V_O in a TiN(001)/a-Al$_{2}$O$_{3}$/TiN(001) stack, 3.8 angstrom from the electrode's outer atomic plane at interface no. 1, inside non-crystalline Al$_{2}$O$_{3}$, bonding partners 3 Al, 8.6×10¹³ per square centimetre by DFT-r2SCAN (remark: one site in one model; includes a wider rearrangement of the stack; not checked against measurements) -> energy to scavenge this O into the electrode by exchange with an inner N, which moves towards or into the interface (ΔE < 0 favourable) 5.61 eV